compound; space group; system; functional; rise of the phonon-limited resistivity with temperature at 300 K in r2SCAN, with any correction for spin-orbit coupling [% per K]
Zr2AsTe2; R-3m; spin-orbit: if heavy; Ziman's formula (on r2SCAN's electron-phonon coupling, with PBEsol's spin-orbit correction); 0.356
Ta2Mo; P4/nmm; -; Ziman's formula (on r2SCAN's electron-phonon coupling, with PBEsol's spin-orbit correction); 0.358
CaHg2; P6/mmm; -; Ziman's formula (on r2SCAN's electron-phonon coupling, with PBEsol's spin-orbit correction); 0.339
CaHf3N4; P6_3/mmc; -; Ziman's formula (on r2SCAN's electron-phonon coupling, with PBEsol's spin-orbit correction); 0.413
Ir4Cu2B3; Amm2; -; Ziman's formula (on r2SCAN's electron-phonon coupling, with PBEsol's spin-orbit correction); 0.399
YAgSb2; P4/nmm; -; Ziman's formula (on r2SCAN's electron-phonon coupling, with PBEsol's spin-orbit correction); 0.350
Th2Ge; I4/mcm; -; Ziman's formula (on r2SCAN's electron-phonon coupling, with PBEsol's spin-orbit correction); 0.345
Zr5Pb3O; P63/mcm; -; Ziman's formula (on r2SCAN's electron-phonon coupling, with PBEsol's spin-orbit correction); 0.360
Sc3HfN4; Cmmm; -; Ziman's formula (on r2SCAN's electron-phonon coupling, with PBEsol's spin-orbit correction); 0.525
W2BeB; Amm2; -; Ziman's formula (on r2SCAN's electron-phonon coupling, with PBEsol's spin-orbit correction); 0.403
Ta2BC; Cmcm; -; Ziman's formula (on r2SCAN's electron-phonon coupling, with PBEsol's spin-orbit correction); 0.394
SrAu2Sb2; P2_1/m; -; Ziman's formula (on r2SCAN's electron-phonon coupling, with PBEsol's spin-orbit correction); 0.339
Sc3Te2Se2; C2/m; -; Ziman's formula (on r2SCAN's electron-phonon coupling, with PBEsol's spin-orbit correction); 0.362
LaSnO; P4/nmm; -; Ziman's formula (on r2SCAN's electron-phonon coupling, with PBEsol's spin-orbit correction); 0.343
Rh3Sn4; C2/m; -; Ziman's formula (on r2SCAN's electron-phonon coupling, with PBEsol's spin-orbit correction); 0.346
SrBi3; Pm-3m; -; Ziman's formula (on r2SCAN's electron-phonon coupling, with PBEsol's spin-orbit correction); 0.335